r²SCAN gives HgBeSe<sub>2</sub> (I-42d) a ρ of 6.82 g/cm^3, an energy relative to competing phases of 30 meV/atom and a cohesive energy per atom of 2.90 eV atom⁻¹.

r2SCAN+rVV10 gives AgGaTeS (Cc) a ρ of 5.53 g/cm^3, an energy relative to competing phases of 27 meV/atom and a cohesive energy per atom of 3.38 eV atom⁻¹.

r2SCAN+rVV10 predicts that CdZnGe2As4 (I-4) has a ρ of 5.48 g/cm^3, an energy relative to competing phases of 10 meV/atom and a cohesive energy per atom of 3.09 eV atom⁻¹.

HSEsol gives Ca<sub>8</sub>Y<sub>7</sub>Bi<sub>8</sub>GaSe<sub>32</sub> (Cm) a ρ of 5.54 g/cm^3.

r²SCAN predicts that Y<sub>2</sub>InSn<sub>3</sub> (Cmmm) has a ρ of 6.94 g/cm^3, an energy relative to competing phases of 19 meV/atom, a cohesive energy per atom of 4.02 eV atom⁻¹ and a N(E<sub>F</sub>) of 0.42 per eV per atom.

r²SCAN gives Ta<sub>2</sub>InC (P6<sub>3</sub>/mmc) a ρ of 13.07 g/cm^3, a cohesive energy per atom of 6.95 eV atom⁻¹ and a N(E<sub>F</sub>) of 0.398 per eV per atom.

r2SCAN+rVV10 predicts that Ag<sub>2</sub>CdSiTeS<sub>3</sub> (Cm) has a ρ of 5.07 g/cm^3, an energy relative to competing phases of 79 meV/atom and a cohesive energy per atom of 3.47 eV atom⁻¹.

When TiP (phase not stated) is measured, the density is 4.08 g/cm³ (hexagonal). r²SCAN gives titanium monophosphide (Fm-3m) a ρ of 4.23 g/cm^3, a cohesive energy per atom of 5.25 eV atom⁻¹ and a N(E<sub>F</sub>) of 0.635 per eV per atom.

r²SCAN predicts that Mg3Mn4Si4 (Immm) has a ρ of 3.78 g/cm^3, an energy relative to competing phases of 144 meV/atom, a cohesive energy per atom of 3.50 eV atom⁻¹ and a N(E<sub>F</sub>) of 0.48 per eV per atom.

r²SCAN predicts that Ca3Ir4Si4 (I-43m) has a ρ of 8.15 g/cm^3, an energy relative to competing phases of -11 meV/atom, a cohesive energy per atom of 5.82 eV atom⁻¹ and a N(E<sub>F</sub>) of 0.46 per eV per atom.

In experiments on As4S4 (P21/c), the density is 3.56 g/cm³ (realgar, specific gravity). r2SCAN+rVV10 gives realgar (arsenic(II) sulfide) a ρ of 3.55 g/cm^3, an energy relative to competing phases of 24 meV/atom and a cohesive energy per atom of 3.21 eV atom⁻¹.

In experiments on Cs2Pd3S4 (C2/m), the density is 5.07 g/cm³ (X-ray). r²SCAN predicts that Cs<sub>2</sub>Pd<sub>3</sub>S<sub>4</sub> (Fmmm) has a ρ of 4.87 g/cm^3, an energy relative to competing phases of -97 meV/atom and a cohesive energy per atom of 3.73 eV atom⁻¹.

r2SCAN+rVV10 predicts that La<sub>5</sub>Te<sub>7</sub> (C2/m) has a ρ of 6.02 g/cm^3, an energy relative to competing phases of 42 meV/atom, a cohesive energy per atom of 5.06 eV atom⁻¹ and a N(E<sub>F</sub>) of 0.17 per eV per atom.

r²SCAN predicts that Hf<sub>2</sub>TiO<sub>6</sub> (P4<sub>2</sub>/mnm) has a ρ of 7.82 g/cm^3, an energy relative to competing phases of 50 meV/atom and a cohesive energy per atom of 7.42 eV atom⁻¹.

r2SCAN+rVV10 gives HgZn<sub>2</sub>Te<sub>2</sub>S (Cmc2<sub>1</sub>) a ρ of 6.36 g/cm^3, an energy relative to competing phases of 81 meV/atom and a cohesive energy per atom of 2.51 eV atom⁻¹.

r²SCAN predicts that beta-CoSn<sub>3</sub> has a ρ of 8.19 g/cm^3, an energy relative to competing phases of 91 meV/atom, a cohesive energy per atom of 3.54 eV atom⁻¹ and a N(E<sub>F</sub>) of 0.31 per eV per atom.

r²SCAN predicts that La<sub>4</sub>H (P-43m) (spin-restricted) has a ρ of 5.72 g/cm^3, a cohesive energy per atom of 3.75 eV atom⁻¹ and a N(E<sub>F</sub>) of 1.514 per eV per atom.

r²SCAN predicts that Sr5Rh14B10 (Fmmm) has a ρ of 8.27 g/cm^3, an energy relative to competing phases of -4 meV/atom, a cohesive energy per atom of 5.70 eV atom⁻¹ and a N(E<sub>F</sub>) of 0.18 per eV per atom.

r²SCAN predicts that La31Ti (Pm-3m) has a ρ of 6.07 g/cm^3, a cohesive energy per atom of 3.93 eV atom⁻¹ and a N(E<sub>F</sub>) of 1.21 per eV per atom.

As measured, MgTiO3 (R-3) has a density of 3.85 g/cm³ (hexagonal, 298 K). r2SCAN+U predicts that ilmenite-type magnesium metatitanate has a ρ of 3.89 g/cm^3 and an energy relative to competing phases of -18 meV/atom.

r2SCAN+rVV10 gives cesium metaphosphate (P2<sub>1</sub>/c) a ρ of 3.90 g/cm^3, an energy relative to competing phases of -80 meV/atom and a cohesive energy per atom of 5.06 eV atom⁻¹.

r2SCAN+rVV10 gives Zn<sub>2</sub>GaO<sub>2</sub>N (Cmc2<sub>1</sub>) a ρ of 5.86 g/cm^3, an energy relative to competing phases of 19 meV/atom and a cohesive energy per atom of 4.12 eV atom⁻¹.

r²SCAN gives Ti<sub>2</sub>Zn<sub>5</sub>Ge (Pbam) a ρ of 7.03 g/cm^3, an energy relative to competing phases of -29 meV/atom, a cohesive energy per atom of 2.90 eV atom⁻¹ and a N(E<sub>F</sub>) of 0.38 per eV per atom.

Measurements on CsErZnSe3 (Cmcm) find a density of 5.66 g/cm³ (orthorhombic, 153 K, X-ray density from lattice parameters). r²SCAN predicts that CsErZnSe<sub>3</sub> (Cmcm) has a ρ of 5.55 g/cm^3 and an energy relative to competing phases of -37 meV/atom.

As measured, MoSe2 (P63/mmc) has a cohesive energy of 4.55 eV per atom (heats of formation). As measured, MoSe2 (hexagonal, P63/mmc) has a density of 6.9 g/cm³ (298 K). r2SCAN+rVV10 gives 3R-MoSe2 (R3m) a ρ of 6.81 g/cm^3, an energy relative to competing phases of -235 meV/atom and a cohesive energy per atom of 4.56 eV atom⁻¹.

r2SCAN+rVV10 predicts that IrTa9S20 (P-1) has a ρ of 6.94 g/cm^3, an energy relative to competing phases of 38 meV/atom, a cohesive energy per atom of 5.92 eV atom⁻¹ and a N(E<sub>F</sub>) of 0.29 per eV per atom.

r2SCAN+rVV10 predicts that NaLaCuTe<sub>4</sub> (P4/nmm) has a ρ of 6.25 g/cm^3, an energy relative to competing phases of 8 meV/atom, a cohesive energy per atom of 3.76 eV atom⁻¹ and a N(E<sub>F</sub>) of 0.36 per eV per atom.

As measured, BaCuSiTe3 (monoclinic) has a density of 5.444 g/cm³ (from X-ray cell). r²SCAN gives BaCuSiTe<sub>3</sub> (Pc) a ρ of 5.28 g/cm^3, an energy relative to competing phases of 8 meV/atom and a cohesive energy per atom of 3.70 eV atom⁻¹.

r²SCAN predicts that Ti3NbO (Pm-3m) has a ρ of 5.80 g/cm^3, an energy relative to competing phases of 71 meV/atom, a cohesive energy per atom of 5.82 eV atom⁻¹ and a N(E<sub>F</sub>) of 0.52 per eV per atom.

r²SCAN predicts that Hf3Cu4 (I4/mmm) has a ρ of 11.82 g/cm^3, an energy relative to competing phases of 38 meV/atom, a cohesive energy per atom of 5.13 eV atom⁻¹ and a N(E<sub>F</sub>) of 0.37 per eV per atom.

r²SCAN predicts that Cd<sub>2</sub>SiS<sub>4</sub> (I-42m) has a ρ of 3.66 g/cm^3, an energy relative to competing phases of -2 meV/atom and a cohesive energy per atom of 3.45 eV atom⁻¹.

r2SCAN+U gives BaCd<sub>2</sub>V<sub>2</sub>O<sub>8</sub> (P-3) a ρ of 4.06 g/cm^3 and an energy relative to competing phases of 56 meV/atom.